DFT results

- HP2O2F3 (space group P-1): r²SCAN+D4 mass per unit volume 2.17 g/cm^3, decomposition energy ΔEd (compound minus competing phases) 107 meV/atom